First-principles data

With rev-vdW-DF2, we obtain for SiHCl2/C54-TiSi2(111) (Si termination, CH3CH(CH3)O precoverage 4.4 nm⁻²) (supercell area of 1.36 nm²) (remark: the surface itself rearranges; the layer rearranges into a higher form than its reference, and a lower one may exist; an adsorbed state may be short-lived; the layer has a lower arrangement that the search missed; the search may have missed a lower arrangement of the layer) a minimum adsorbate–surface Cl–Ti distance of 2.77 angstrom, a minimum Si(ads)-Si(surf) bond distance of 2.34 angstrom, a d(Cl–Si) in the adsorbate of 2.13 angstrom and a d(Si–H) in the adsorbate of 1.48 angstrom.
Calculations on GeCl4 adsorbed on bare anatase TiO2(101) (coverage 0.86 per nm², intact) with r2SCAN+rVV10 (remark: at best metastable, as a reacted form is lower in r2SCAN+rVV10) yield a shortest Cl-Ti bond length between adsorbate and surface of 2.97 angstrom and a largest change in germanium-chlorine bond length on adsorption of 0.022 angstrom.